First-principles data

Q: What does DD-RSH-CAM give for a v(Se) center in Ga2 Mg1 S2 Se2 (#166) (remark: further charges may be stable)?
A: The (0/+2) level relative to the valence band maximum is 1.17 eV, the (0/+2) level's depth below the conduction band minimum is 1.82 eV, the (-1/0) level relative to the valence band maximum is 2.31 eV, the (-1/0) level's depth below the conduction band minimum is 0.68 eV, the (-2/-1) level relative to the valence band maximum is 2.40 eV and the (-2/-1) level's depth below the conduction band minimum is 0.59 eV.